According to r²SCAN, Co6GaB2 (space group Immm) has a magnetization of 0.99 T and a spin polarisation P(EF) of -46 %.

According to r²SCAN, intermetallic Sr3LaIr8 (space group R3m, No. 160) has a magnetization of 0.082 T and a spin polarisation P(EF) of -25 %.